DFT results

At the r2SCAN+rVV10 level, rhombohedral Sr2RhAl (R3m, #160) shows a stiffness matrix element C11 of 62.2 GPa, a stiffness matrix element C12 of 38.2 GPa, a stiffness matrix element C13 of 11.9 GPa, a stiffness matrix element C33 of 35.8 GPa, a stiffness matrix element C44 of 4.9 GPa and a stiffness matrix element C14 of 1.9 GPa.
At the r2SCAN+rVV10 level, trigonal Pm2TeS2 (P-3m1, #164) shows a Te-site Vzz of -2.53 ×10²¹ V/m², a ηQ(Te) of 0.00, a S-site Vzz of -0.89 ×10²¹ V/m², a ηQ(S) of 0.00, a modulus of the sulfur nuclear quadrupole coupling e²Qq/h of 1.49 MHz and a highest zero-field quadrupole resonance frequency of the S nuclei of 0.744 MHz.
At the r²SCAN level, Sc4CoAu3 (P4/mmm) shows a mean atoms-in-molecules (AIM) charge on Sc of 1.60 e, a mean atoms-in-molecules (AIM) charge on Co of -1.46 e and a mean atoms-in-molecules (AIM) charge on Au of -1.65 e.
According to r²SCAN, hcp Tm has an imaginary part of the interband dielectric function at 3 eV of 14 and an imaginary part of the interband dielectric function at 5 eV of 3.1.
At the r2SCAN+U+rVV10 level, Cs2CaFeI6 (C2/m) shows an electron density-of-states effective mass of 12 mₑ, a 300 K effective density of conduction-band states NC of 9.9e+20 per cm³, an energy distance to the next-lowest conduction band with the same spin orientation of 0.11 eV, an effective hole mass of 1.5 mₑ, a density-of-states mass md* for holes of 3.5 mₑ and a valence band effective density of states Nv at 300 K of 1.6e+20 per cm³.
In experiments on Ga2S3 (Cc), the cohesive energy is 3.92 eV per atom (heats of formation). In experiments on Ga2S3 (hexagonal), the density is 3.7 g/cm³. According to r2SCAN+rVV10, monoclinic Ga2S3 (C2/m, #12) has an E above hull of 53 meV/atom, a cohesive energy per atom of 3.82 eV per atom and a ρ of 3.48 g cm⁻³.
According to r2SCAN+rVV10, orthorhombic ReSbOF10 (Cmmm, #65) has an E above hull of 0.0 meV/atom, a cohesive energy per atom of 4.09 eV per atom, a ρ of 4.40 g cm⁻³ and an energy of formation including the spin-orbit interaction of -2.349 eV per atom.
According to HSE, trigonal LuH3 (P-3c1, #165) has a theoretical band gap of 0.00 eV.
At the r²SCAN level, monoclinic ScGaO3 (C2/c, #15) shows an electron density-of-states effective mass of 0.54 mₑ, a 300 K effective density of conduction-band states NC of 1e+19 per cm³, an energy separation to the next conduction band of 0.74 eV, an effective hole mass of 2.4 mₑ, a density-of-states mass md* for holes of 2.9 mₑ and a valence band effective density of states Nv at 300 K of 1.3e+20 per cm³.
According to r²SCAN, La6Pt2In (C2/m) has a width of the hyperbolic frequency range of 0.00 eV and an average interband dielectric loss factor ε″ over the 800–2500 nm band of 45.
At the r²SCAN level, Mn2Ni3Ge (R-3m) shows a number of electrons in occupied 3d states per Mn atom of 5.5, a DOS-weighted average of E − EF over occupied Mn 3d states of -3.28 eV, a number of electrons in occupied 3d states per Ni atom of 8.9, a DOS-weighted average of E − EF over occupied Ni 3d states of -2.08 eV, a number of electrons in occupied 4s states per Ge atom of 1.5 and a DOS-weighted average of E − EF over occupied Ge 4s states of -10.04 eV.
At the r²SCAN level, tetragonal Ce2O2Te (I4/mmm, #139) shows a valence band effective density of states Nv at 300 K of 1.2e+20 per cm³, a splitting between the top valence band and the next same-spin band of 0.22 eV and an E_VBM − E_VBM(opposite spin) of 1.51 eV.
At the r²SCAN level, monoclinic La8IrGe2 (C2/m, #12) shows a number of electrons in occupied 4s states per Ge atom of 1.4, a DOS-weighted average of E − EF over occupied Ge 4s states of -7.91 eV, a number of electrons in occupied 4p states per Ge atom of 2.9 and a DOS-weighted average of E − EF over occupied Ge 4p states of -1.81 eV.
According to r²SCAN, monoclinic MgPuO4 (P2_1/c, #14) has a hole mass along the b-axis of 3.5 mₑ, a hole effective mass at 9 degrees from the crystallographic c direction of 3.8 mₑ and a hole eff. mass (9° from bc-plane normal) of 9.3 mₑ.
At the r2SCAN+rVV10 level, rhombohedral Cu3NbTe3S (R3m, #160) shows a Cu-site Vzz of -1.80 ×10²¹ V/m², a ηQ(Cu) of 0.13, a modulus of the copper nuclear quadrupole coupling e²Qq/h of 9.55 MHz, a highest zero-field quadrupole resonance frequency of the Cu nuclei of 4.79 MHz, a Nb-site Vzz of -1.78 ×10²¹ V/m² and a ηQ(Nb) of 0.00.
According to r²SCAN, tetragonal LiLa2CuO2Te2 (P-4m2, #115) has an electron effective mass of 1.00 mₑ.
According to r2SCAN+rVV10, Pb3GeSe4 (R3m) has a formation enthalpy of -0.54 eV per atom.
At the r²SCAN level, Ta2VGa2 (P4/mbm) shows a mean Bader atomic volume of tantalum of 16.5 Å3, a mean Bader atomic volume of vanadium of 12.7 Å3 and a mean Bader atomic volume of gallium of 16.4 Å3.
At the r²SCAN level, orthorhombic MgInSn3 (Ama2, #40) shows a formation enthalpy of 0.04 eV per atom.
According to r²SCAN, K5NpO6 (C2/m) has a valence-band hole effective mass at an angle of 10° to a of 7.4 mₑ, a hole mass along the b-axis of 7.5 mₑ and a mh* (10° from c*) of 22 mₑ.
According to r²SCAN, SrNiIrAl5 (Imm2) has a number of electrons in occupied 3d states per Ni atom of 8.9, a DOS-weighted average of E − EF over occupied Ni 3d states of -2.22 eV, a number of electrons in occupied 5d states per Ir atom of 8.3, a DOS-weighted average of E − EF over occupied Ir 5d states of -3.26 eV, a number of electrons in occupied 3p states per Al atom of 2.3 and a DOS-weighted average of E − EF over occupied Al 3p states of -3.30 eV.
At the r²SCAN level, monoclinic HfZr5Pd6 (C2/m, #12) shows a Hf 5d PDOS at EF (states/eV/Hf atom) of 0.66, a Zr 4d PDOS at EF (states/eV/Zr atom) of 0.96 and a Pd 4d PDOS at EF (states/eV/Pd atom) of 0.20.
According to r2SCAN+rVV10, monoclinic K2Gd2Sb2Se9 (C2/m, #12) has an unsigned on-site spin magnetic moment (Gd, w/ SOC) of 6.98 μ_B.
According to r²SCAN, orthorhombic CsPbBrF2 (Cmcm, #63) has an E above hull of 25 meV/atom, a cohesive energy per atom of 3.64 eV per atom, a ρ of 5.52 g cm⁻³ and an energy of formation including the spin-orbit interaction of -2.252 eV per atom.